Computed values

extra H atom at an interstitial site near the amorphous HfO2/amorphous In3GaZn2O8 interface, z = 0.8 Å into a-In3GaZn2O8 (z = 0 at interface 2), nearest bonded atoms 1 O at q = +1 and 1 In at q = -1; HISS (remark: one site in one model; shallow levels aren't counted); stable charge across the gap of amorphous In3GaZn2O8 1 e
oxygen vacancy near the a-Al2O3/a-In3GaZn2O8 interface, at a depth of 0.4 Å in amorphous Al2O3 from interface 2, with 2 Al and 2 Zn nearest neighbors; TASK (remark: one site in one model; shallow levels aren't counted; a lower structure may be missing); stable charge across the gap of amorphous In3GaZn2O8 2 e